First-principles data

Crystal & System & Functional & Remark & Oxygen-17 quadrupolar coupling C_Q [MHz] \\
\hline
a-InGaZnO$_4$ at a low density of 4.75 g/cm³ & O atom (bonded to 2 Ga and 1 Zn at 1.80 to 1.99 Å), sample 4, generated by quenching, no defect introduced & HSE06 on r²SCAN geometries & such values missed their lab check; a learned potential made the glass & 5.99 \\